First-principles data

Crystal, Space group, System, Functional, Remark, Calculated band gap [eV]
SnBrI, Pnma, (001) plane strained biaxially by +1.5%, rVV10, -, 2.07
SrLaVO₄, Cmmm, -, HSE06, "doubtful: the cells may be in different spin or electronic states, so their differences needn't come from the stated change", 1.94
Sc₅AlGaN₇, R3m, (0001) plane strained biaxially by -0.5%, HSE06, -, 1.23
Cd₄Sn₄S₂Te₅Se, P2/m, in the unit cell of Pb₄Sn₄S₂Te₅Se, HSE06, -, 0.00